{"compound": "bare (111) face of copper", "system": "reaction C4H11O3Si* + H2O → Si(nBu)(OH)3 + OH* at a full inhibitor layer of butyltrihydroxysilane (bound by Si(nBu)(OH)3 → SiC4H11O3* + ½ H2; 5.4 per nm²), surface cell area 1.48 nm²", "method": "optB88-vdW//r2SCAN+rVV10", "remark": "r2SCAN+rVV10 missed its lab check on layers' densities and losses; a higher saddle may lie on the way; a lower path may exist", "transition-state energy relative to the separated reactants [eV]": 0.40, "highest barrier measured from an on-path minimum [eV]": 0.23}
{"compound": "SiOCH, modeled as methylated amorphous SiO₂ with 2.8 Si-CH₃ and 1.4 OH per nm²", "system": "reaction O-H* + Si(nBu)(OH)3 → O-Si(nBu)(OH)2* + H2O (Si(nBu)(OH)3 = butyltrihydroxysilane), surface cell area 1.45 nm²", "method": "ωB97M-V//r2SCAN+rVV10 with a CCSD(T) cluster correction", "remark": "not checked against measurements; one patch of a glass that a learned potential made; the slab may have a lower form", "reaction energy from the separated reactants to the adsorbed products [eV]": -0.82, "reaction energy from the separated reactants to the separated products [eV]": -0.56, "ΔE_des (gaseous product) [eV]": 0.26}
{"compound": "bare TiN(100) slab", "system": "reaction Mo(CO)6 → Mo(CO)5* + CO* at a full inhibitor layer of 2,2,6,6-tetramethyl-3,5-heptanedione (enol) (bound by Hthd → C11H19O2* + ½ H2; 1.7 per nm²), surface cell area 1.78 nm²", "method": "rev-vdW-DF2//r2SCAN+rVV10", "remark": "not checked against measurements; an unconfirmed saddle", "transition-state energy relative to the separated reactants [eV]": 0.64, "E_TS(inhibited) − E_TS(uninhibited), each at its best site [eV]": 1.21}
{"compound": "amine-functionalized monoclinic HfO₂(001) bearing 3.8 bridging NH₂ and 3.8 bridging OH groups per square nanometer", "system": "reaction N-H* + HfCl4 → N-HfCl3* + HCl, surface cell area 1.06 nm²", "method": "r2SCAN+rVV10", "remark": "this method missed its lab check on barriers; the slab has a lower form", "surface reaction barrier starting from the adsorbed state [eV]": 1.44, "transition-state energy relative to the separated reactants [eV]": -0.95}
{"compound": "bare (0001) face of ruthenium", "system": "tricarbonyl(trimethylenemethane)ruthenium adsorbed on a full inhibitor layer of (dimethylamino)dimethyl(3,3,3-trifluoropropyl)silane (bound by SiMe2(C2H4CF3)(NMe2) → SiC7H15NF3* + ½ H2; 1.9 per nm²), less one molecule per cell,, surface cell area 1.57 nm²", "method": "r2SCAN+rVV10", "shortest distance from the molecule's C to the surface's Ru [angstrom]": 2.26, "Δz of the precursor's Ru from the undisturbed layer's top heavy atom, positive above it [angstrom]": -1.3, "Bader charge of the adsorbate [e]": -0.22}
{"compound": "native oxide of Co metal (wurtzite CoO(0001) model, 5.7 bridging OH groups per nm²)", "system": "reaction HfCp(NMe2)3 → Hf(C5H5)(NMe2)2* + NMe2* (HfCp(NMe2)3 = (cyclopentadienyl)tris(dimethylamido)hafnium), surface cell area 1.40 nm²", "method": "rev-vdW-DF2//r2SCAN+rVV10", "remark": "r2SCAN+rVV10 missed its lab check on barriers; a lower path may exist; includes a rearrangement of the surface; this method nearly closes the oxide's gap", "surface reaction barrier starting from the adsorbed state [eV]": 0.27}
{"compound": "amorphous Al₂O₃ surface with an OH density of 7.2 nm⁻²", "system": "reaction O-H* + MoO2Cl2 → O-MoO2Cl* + HCl at a full inhibitor layer of butylsilane (bound by SiH3(nBu) + H* → SiC4H11* + H2; 2.7 per nm²), surface cell area 1.11 nm²", "method": "rev-vdW-DF2//r2SCAN+rVV10", "remark": "not checked against measurements; one patch of a glass that a learned potential made; the slab has a lower form", "transition-state energy relative to the separated reactants [eV]": -0.24, "surface reaction barrier starting from the adsorbed state [eV]": 0.38, "reaction energy from the separated reactants to the adsorbed products [eV]": -0.55, "reaction energy from the separated reactants to the separated products [eV]": -0.21}
{"compound": "bare (110) face of tungsten", "system": "reaction C3H7O* → C3H6 + OH* at a full inhibitor layer of isopropanol (bound by iPrOH → C3H7O* + ½ H2; 4.0 per nm²), surface cell area 1.48 nm²", "method": "transition-state theory on rev-vdW-DF2//r2SCAN+rVV10", "remark": "r2SCAN+rVV10 missed its lab check on layers' densities and losses; the loss may only thin the layer; with estimated vibrations", "log10 of the net rate per site in s⁻¹ at 150 °C, ignoring competing reactions": 2.2, "log10 of the net rate per site in s⁻¹ at 250 °C, ignoring competing reactions": 4.4, "log10 of the net rate per site in s⁻¹ at 350 °C, ignoring competing reactions": 5.8, "log10 of the net rate per site in s⁻¹ at 450 °C, ignoring competing reactions": 6.9}